Simulation summary

gaseous WF2(OH)⁺ (singlet, cation of: difluoro(hydroxo)tungsten) was studied in PBE0-D3(BJ)//ωB97X-D3(BJ) (remark: a ground state's spin is unsure), where its electronic energy of the triplet relative to the singlet equals -0.03 eV.